Simulation summary

LAK on r2SCAN geometries run on amorphous InZnO_x (In/Zn = 2/1), O atom (bonded to 4 In; 3.98 Å from the defect) at interstitial H (charge +1; as a hydroxyl; nearest metals Zn at 2.4 Å, In at 2.6 Å, Zn at 2.8 Å, In at 2.9 Å and In at 2.9 Å) (remark: such values missed their lab check; a learned potential made the glass) finished: quadrupole coupling C_Q of ¹⁷O = -2.37 MHz
HSE06 on r2SCAN geometries run on amorphous GaZnO_x (Ga/Zn = 1/1), O atom (bonded to 3 Ga and 1 Zn; to 2 Ga and 1 Zn without the defect; 2.95 Å from the defect) at interstitial H (charge -1; as a hydroxyl; nearest metals Zn at 2.2 Å, Zn at 2.4 Å, Ga at 2.5 Å, Ga at 3.0 Å and Ga at 3.0 Å) (remark: such values missed their lab check; a learned potential made the glass; metals trap two of the electrons; includes a lasting rearrangement of the glass) finished: quadrupole coupling C_Q of ¹⁷O = -3.17 MHz
r²SCAN run on amorphous In-Ga-Zn-O (In:Ga:Zn = 1:2:1), O atom (neighbours Ga at 1.83 Å (which has 4 O), Ga at 1.85 Å (5 O), Zn at 1.97 Å (4 O), Ga at 2.31 Å (4 O); 3.03 Å from the defect) at an O vacancy (charge 0; the missing O was bonded to 1 In and 2 Ga; nearest metals Ga at 1.5 Å, Ga at 1.6 Å, In at 2.3 Å, Zn at 2.9 Å and Zn at 2.9 Å) (remark: such values missed their lab check; a learned potential made the glass) finished: quadrupole coupling C_Q of ¹⁷O = -2.75 MHz, field-gradient asymmetry η = 0.37
LAK on r2SCAN geometries run on amorphous In-Ga-Zn-O (In:Ga:Zn = 4:2:3), O atom (bonded to 1 In and 2 Zn; 2.68 Å from the defect) at an O vacancy holding one H (charge -1; as H on metal; the missing O was bonded to 2 In and 2 Zn; nearest metals In at 1.7 Å, In at 2.1 Å, Zn at 2.3 Å, Zn at 2.3 Å and In at 3.2 Å) (remark: such values missed their lab check; a learned potential made the glass; metals trap two of the electrons, and in HSE06 such forms are almost never as stable as charge +1) finished: quadrupole coupling C_Q of ¹⁷O = 4.03 MHz
r²SCAN run on amorphous In-Ga-Zn oxide (In:Ga:Zn = 2:3:1), O atom (bonded to 2 Ga and 1 Zn at 1.83 to 1.99 Å), defect-free, quenched sample 4 (remark: such values missed their lab check; a learned potential made the glass) finished: quadrupole coupling C_Q of ¹⁷O = 5.77 MHz, field-gradient asymmetry η = 0.50
r²SCAN run on amorphous InGaO_x (In/Ga = 3/1), O atom (bonded to 2 In and 1 Ga; 2.50 Å from the defect) at interstitial H (charge -1; as H on metal; nearest metals In at 1.8 Å, In at 2.3 Å, Ga at 2.4 Å, Ga at 2.6 Å and Ga at 2.9 Å) (remark: such values missed their lab check; a learned potential made the glass; it may ionize in a larger cell; usually not the lowest form at this charge) finished: quadrupole coupling C_Q of ¹⁷O = 4.43 MHz, field-gradient asymmetry η = 0.89
HSE06 on r2SCAN geometries run on amorphous InGaO_x (In/Ga = 1/5), O atom (bonded to 3 Ga; 2.34 Å from the defect) at interstitial H (charge -1; as a hydroxyl; nearest metals Ga at 2.3 Å, Ga at 2.7 Å, Ga at 2.7 Å, Ga at 2.7 Å and In at 2.8 Å) (remark: such values missed their lab check; a learned potential made the glass; metals trap two of the electrons, and in HSE06 such forms are almost never as stable as charge +1; includes a lasting rearrangement of the glass) finished: quadrupole coupling C_Q of ¹⁷O = 5.77 MHz
r²SCAN run on amorphous GaZnO_x (Ga/Zn = 1/2), O atom (of a hydroxyl; neighbours Ga at 1.87 Å (which has 4 O), Zn at 2.08 Å (4 O), Zn at 2.20 Å (4 O); H at 0.974 Å; 0.97 Å from the defect) at interstitial H (charge +1; as a hydroxyl; nearest metals Zn at 2.5 Å, Ga at 2.5 Å, Zn at 2.6 Å, Zn at 2.9 Å and Zn at 3.1 Å) (remark: such values missed their lab check; a learned potential made the glass) finished: quadrupole coupling C_Q of ¹⁷O = -6.42 MHz, field-gradient asymmetry η = 0.33
LAK on r2SCAN geometries run on amorphous In-Zn oxide (In:Zn = 1:1), O atom (bonded to 2 In and 1 Zn; 1.82 Å from the defect) at interstitial H (charge -1; as a hydroxyl; nearest metals Zn at 2.5 Å, Zn at 2.6 Å, Zn at 2.7 Å, In at 2.9 Å and Zn at 3.2 Å) (remark: such values missed their lab check; a learned potential made the glass; it may ionize in a larger cell; metals trap two of the electrons, and in HSE06 such forms are almost never as stable as charge +1) finished: quadrupole coupling C_Q of ¹⁷O = 3.04 MHz
LAK on r2SCAN geometries run on low-density a-InGaZnO4 model with ρ = 5.53 g·cm⁻³, O atom (bonded to 3 Ga; 2.50 Å from the defect) at an O vacancy with one H 4.3 Å away (charge +1; as H on metal; the missing O was bonded to 3 Ga and 1 Zn; the metals nearest to the vacant site are Ga at 2.1 Å, Zn at 2.2 Å, Ga at 2.4 Å, Ga at 2.5 Å and Ga at 3.1 Å) (remark: such values missed their lab check; a learned potential made the glass; the structure isn't a minimum in HSE06) finished: quadrupole coupling C_Q of ¹⁷O = 5.12 MHz
LAK on r2SCAN geometries run on amorphous In-Ga-Zn-O (In:Ga:Zn = 3:1:2), O atom (bonded to 3 In and 1 Ga; to 2 In and 1 Ga without the defect; 2.28 Å from the defect) at interstitial H (charge -1; as H on metal; nearest metals Ga at 1.7 Å, In at 1.9 Å, In at 2.3 Å, Zn at 3.2 Å and Ga at 3.5 Å) (remark: such values missed their lab check; a learned potential made the glass; usually not the lowest form at this charge) finished: quadrupole coupling C_Q of ¹⁷O = 2.49 MHz
HSE06 on r2SCAN geometries run on amorphous In-Ga-Zn-O (In:Ga:Zn = 1:4:1), O atom (bonded to 2 In and 2 Ga; 2.75 Å from the defect) at an O vacancy (charge 0; the missing O was bonded to 1 In and 3 Ga; nearest metals Ga at 1.5 Å, Ga at 2.0 Å, Ga at 2.4 Å, In at 2.5 Å and Ga at 3.2 Å) (remark: such values missed their lab check; a learned potential made the glass; the sign means little, as η is near 1) finished: quadrupole coupling C_Q of ¹⁷O = -3.43 MHz
r²SCAN run on amorphous InZnO_x (In/Zn = 1/5), O atom (bonded to 1 In and 3 Zn; 2.85 Å from the defect) at an O vacancy (charge 0; the missing O was bonded to 4 Zn; nearest metals Zn at 1.7 Å, Zn at 1.8 Å, Zn at 1.9 Å, Zn at 2.1 Å and Zn at 3.2 Å) (remark: such values missed their lab check; a learned potential made the glass; it may ionize in a larger cell) finished: quadrupole coupling C_Q of ¹⁷O = -2.07 MHz, field-gradient asymmetry η = 0.57
r²SCAN run on amorphous In-Ga-Zn oxide (In:Ga:Zn = 4:1:1), O atom (bonded to 3 In and 1 Ga at 1.96 to 2.44 Å), defect-free, quenched sample 6 (remark: such values missed their lab check; a learned potential made the glass) finished: quadrupole coupling C_Q of ¹⁷O = 3.44 MHz, field-gradient asymmetry η = 0.35
LAK on r2SCAN geometries run on amorphous InZnO_x (In/Zn = 1/2), O atom (bonded to 1 In and 3 Zn; 3.65 Å from the defect) at an O vacancy (charge 0; the missing O was bonded to 5 Zn; nearest metals Zn at 1.7 Å, Zn at 1.8 Å, Zn at 2.0 Å, Zn at 2.1 Å and Zn at 2.5 Å) (remark: such values missed their lab check; a learned potential made the glass; it may ionize in a larger cell) finished: quadrupole coupling C_Q of ¹⁷O = -1.09 MHz
r²SCAN run on amorphous GaZnO_x (Ga/Zn = 5/1), O atom (bonded to 3 Ga; 2.79 Å from the defect) at interstitial H (charge -1; as a hydroxyl; nearest metals Ga at 2.4 Å, Ga at 2.5 Å, Zn at 2.8 Å, Ga at 2.9 Å and Ga at 3.0 Å) (remark: such values missed their lab check; a learned potential made the glass; metals trap two of the electrons; includes a lasting rearrangement of the glass) finished: quadrupole coupling C_Q of ¹⁷O = 5.37 MHz, field-gradient asymmetry η = 0.36
LAK on r2SCAN geometries run on amorphous In-Ga-Zn-O (In:Ga:Zn = 10:1:1), O atom (bonded to 3 In and 1 Zn; 3.78 Å from the defect) at interstitial H (charge -1; as H on metal; nearest metals In at 1.9 Å, In at 2.2 Å, Ga at 2.9 Å, Zn at 2.9 Å and In at 3.1 Å) (remark: such values missed their lab check; a learned potential made the glass; usually not the lowest form at this charge) finished: quadrupole coupling C_Q of ¹⁷O = 2.63 MHz
r²SCAN run on a-Ga2O3, O atom (bonded to 3 Ga; 2.91 Å from the defect) (the higher in coupling of 2 such) at interstitial H (charge -1; as H on metal; nearest metals Ga at 1.5 Å, Ga at 2.5 Å, Ga at 2.8 Å, Ga at 3.2 Å and Ga at 3.4 Å) (remark: such values missed their lab check; a learned potential made the glass; usually not the lowest form at this charge) finished: quadrupole coupling C_Q of ¹⁷O = 5.55 MHz, field-gradient asymmetry η = 0.32
HSE06 on r2SCAN geometries run on amorphous GaZnO_x (Ga/Zn = 2/1), O atom (bonded to 3 Ga at 1.89 to 2.08 Å), non-defective cell, melt-quench realization 7 (remark: such values missed their lab check; a learned potential made the glass) finished: quadrupole coupling C_Q of ¹⁷O = 5.54 MHz
r²SCAN run on amorphous In-Ga-Zn-O (In:Ga:Zn = 5:1:6), O atom (neighbours Ga at 1.84 Å (which has 4 O), Zn at 2.01 Å (4 O), In at 2.11 Å (5 O); 3.6 Å from the defect) at an O vacancy holding one H (charge -1; as H on metal; the missing O was bonded to 4 Zn; nearest metals Zn at 1.8 Å, Zn at 1.9 Å, Zn at 2.1 Å, Zn at 2.1 Å and Ga at 3.5 Å) (remark: such values missed their lab check; a learned potential made the glass; it may ionize in a larger cell; metals trap two of the electrons, and in HSE06 such forms are almost never as stable as charge +1) finished: quadrupole coupling C_Q of ¹⁷O = 5.49 MHz, field-gradient asymmetry η = 0.42
LAK on r2SCAN geometries run on amorphous In-Ga-Zn-O (In:Ga:Zn = 1:3:2), O atom (bonded to 1 Ga and 2 Zn; 3.07 Å from the defect) at an O vacancy (charge 0; the missing O was bonded to 2 Ga and 1 Zn; nearest metals Ga at 1.5 Å, Ga at 1.5 Å, Zn at 2.0 Å, Ga at 2.9 Å and Zn at 3.5 Å) (remark: such values missed their lab check; a learned potential made the glass) finished: quadrupole coupling C_Q of ¹⁷O = 4.20 MHz
r²SCAN run on amorphous InZnO_x (In/Zn = 5/1), O atom (bonded to 2 In and 1 Zn at 1.93 to 2.10 Å), non-defective cell, melt-quench realization 7 (remark: such values missed their lab check; a learned potential made the glass) finished: quadrupole coupling C_Q of ¹⁷O = 4.56 MHz, field-gradient asymmetry η = 0.64
r²SCAN run on a-In2O3, O atom (bonded to 4 In at 2.12 to 2.35 Å), non-defective cell, melt-quench realization 7 (remark: such values missed their lab check; a learned potential made the glass) finished: quadrupole coupling C_Q of ¹⁷O = 1.09 MHz, field-gradient asymmetry η = 0.62
HSE06 on r2SCAN geometries run on amorphous In-Ga-Zn-O (In:Ga:Zn = 5:1:3), O atom (bonded to 2 In, 1 Ga and 1 Zn at 1.88 to 2.57 Å), non-defective cell, melt-quench realization 5 (remark: such values missed their lab check; a learned potential made the glass) finished: quadrupole coupling C_Q of ¹⁷O = 3.93 MHz